Calculated properties

| formula | system | method | remark | Hf 4f XPS chemical shift from the mean line inside the monoclinic HfO2 layer of the defect-free stack [eV] | Hf 4f initial-state BE shift relative to the average for atoms inside pristine monoclinic HfO2 [eV] | Hf 4f core-level shift due to final-state effects, taking as reference the mean line inside the defect-free monoclinic HfO2 layer [eV] |
|---|---|---|---|---|---|---|
| monoclinic HfO2(001) film on an amorphous SiO2 substrate | Hf atom (bonded to 7 O at 2.00 to 2.80 Å; 4.0 Å from the defect's centre; 1.5 Å into the monoclinic HfO2 from the interface) at an O vacancy with added N (charge +3; 0.6 Å into the amorphous SiO2 from the interface) in a stack | PBEsol ΔSCF on HSE06 geometries | atoms' shifts narrowly missed their lab check; one small model of the interface; includes a wider rearrangement of the stack; atoms move off their sites; the atoms were relaxed in a higher electronic state; the frozen core made Hf's shifts 21% too large in test molecules | 1.07 | 1.04 | 0.03 |